First-principles data

Y7Au2S2 (space group #44)
functional: r2SCAN
E_f: -1.1 eV per atom

BaSr2Ga4 (space group #71)
functional: r2SCAN
ε′(633 nm): -0.10
absorptive part ε_2 of the complex permittivity for 633 nm light: 14

CoAlF6 (space group #2)
functional: r2SCAN+U
DOS effective mass m_d* of the conduction band: 27 m₀
effective DOS N_c (T = 300 K): 3.5e+21 per cm³
energy separation to the next conduction band of the same spin: 0.14 eV
hole effective mass m_p*: 9.5 m₀
effective hole mass for density of states calculations: 11 m₀
VB effective density of states at 300 K: 8.7e+20 per cm³

Li4BaCu3F12 (space group #204)
functional: HSE06
calculated bandgap: 5.6 eV

Zr10CuSn7 (space group P-31m)
functional: r2SCAN
V/N: 22 Å^3/atom

ZrMn6Ga6 (space group #44)
functional: r2SCAN
unscreened plasma frequency: 1.58 eV
root-mean-square Fermi velocity: 2.01 ×10⁵ m/s
λ × ρ_0: 42.9 ×10⁻¹⁶ Ω m²
minimum unscreened plasma frequency: 1.28 eV
largest principal plasma frequency: 1.82 eV
product of bulk resistivity and mean free path (ρ_0λ) along the optimal axis: 34.7 ×10⁻¹⁶ Ω m²

YScMg4Zn2 (space group #115)
functional: r2SCAN
remark: metallic, and in good metals electrons carry most of the heat
B/G: 1.54
speed of longitudinal sound waves: 5.25 km s⁻¹
transverse elastic wave velocity v_t: 3.10 km s⁻¹
Debye-averaged speed of sound: 3.43 km s⁻¹
characteristic Debye temperature Θ: 372 K
minimal lattice thermal conductivity (k_min): 0.85 W/m-K

LuScO2I2 (space group #12)
functional: r2SCAN+rVV10
E above hull: 7 meV per atom
cohesive energy of the solid: 5.79 eV per atom
density: 5.99 g/cm^3
formation energy per atom including spin-orbit coupling: -2.878 eV per atom

Ba3Al3N5 (space group #2)
functional: r2SCAN+SOC
valence-band spin splitting: 0.00 meV
linear spin-splitting coefficient for holes: 0.00 eV Å
SOC-induced conduction-band spin splitting: 0.00 meV
spin-splitting coefficient α for conduction electrons: 0.00 eV Å

bridgmanite (magnesium metasilicate)
functional: r2SCAN
VB1–VB2 splitting: 0.02 eV

Mg2ZrS4 (space group #63)
functional: r2SCAN
elastic constant C44: 31.9 GPa
elastic constant C55: 40.8 GPa
elastic constant C66: 45.0 GPa

Y3ScCSb2 (space group #71)
functional: r2SCAN
shortest Sc–C bond length: 2.25 Å
shortest Y–C bond length: 2.37 Å
shortest Y–Sb bond length: 3.15 Å

V4FeGaC2 (space group #187)
functional: r2SCAN
E_f: -0.4 eV per atom

potassium manganate(VII) (space group #62)
functional: r2SCAN
B/G: 2.97
speed of longitudinal sound waves: 3.29 km s⁻¹
transverse elastic wave velocity v_t: 1.59 km s⁻¹
Debye-averaged speed of sound: 1.78 km s⁻¹
characteristic Debye temperature Θ: 212 K
minimal lattice thermal conductivity (k_min): 0.57 W/m-K

YZrBi (space group #129)
functional: r2SCAN
mean combined spin moment of each Y atom and the polarization it induces: 0.32 Bohr magnetons
mean combined spin moment of each Zr atom and the polarization it induces: 0.19 Bohr magnetons

Ti5Si2Bi (space group #140)
functional: r2SCAN
unscreened plasma frequency: 2.35 eV
root-mean-square Fermi velocity: 2.06 ×10⁵ m/s
λ × ρ_0: 19.7 ×10⁻¹⁶ Ω m²
minimum unscreened plasma frequency: 2.14 eV
largest principal plasma frequency: 2.72 eV
product of bulk resistivity and mean free path (ρ_0λ) along the optimal axis: 14.0 ×10⁻¹⁶ Ω m²